DFT results

With DFT (r2SCAN), we obtain for Sr10Si6F [I-42m] a plasma frequency ω$_{p}$ of 1.34 eV, a square root of the mean-square Fermi velocity of 2.28 ×10⁵ m/s, a ρ·λ of 70.7 ×10⁻¹⁶ Ω m², a min. plasma freq. of 0.44 eV, a maximum Drude plasma frequency of 1.61 eV and a ρ$_{0λ}$ along the best axis of 49.3 ×10⁻¹⁶ Ω m².